First-principles data

Calculations on ScAl3 (Pm-3m) (on the lattice of RhAl3) with PBEsol yield a density of states within about 0.2 eV of the Fermi level of 0.258 states/eV per atom, a shear modulus (Hill average) of 121.1 GPa, a Young's modulus (Hill average) of 294.9 GPa, an elastic constant C11 of 311.5 GPa, an elastic constant C12 of 105.2 GPa and an elastic constant C44 of 134.8 GPa. When unstrained ScAl3 (L1_2, Pm-3m) is measured, the shear modulus is 68 GPa (298 K) and the Young's modulus is 166 GPa (298 K).

With PET-OMAD-S (machine-learned potential), we obtain for ScGaN2 (Cm) a shear modulus (Hill average) of 57.63 GPa, a Young's modulus (Hill average) of 153.4 GPa, a highest zone-centre vibration of the computed cell of 684.6 cm⁻¹, a Poisson's ratio (Hill average) of 0.331, a longitudinal speed of sound in a polycrystal of 6.903 km/s and a transverse speed of sound in a polycrystal of 3.466 km/s.

With PBEsol, we obtain for sphalerite (ZnS) ([001]–[110] shear strain: +2.25%) a shear modulus (Hill average) of 34.53 GPa, a Young's modulus (Hill average) of 90.53 GPa, an energy relative to the unstrained cell of 1.471 meV/atom, a shear stress of 1.088 GPa and a Poisson's ratio (Hill average) of 0.311. In experiments on unstrained ZnS (F-43m), the Young's modulus is 74.5 GPa (Cleartran) and the Poisson's ratio is 0.32 (polycrystal, 293 K, multispectral grade). In experiments on unstrained ZnS (β, F-43m), the shear modulus is 31.2 GPa.

With LDA, we obtain for InBN2 (P-4m2) (remark: without LO-TO splitting) a top optical phonon of 898 cm⁻¹.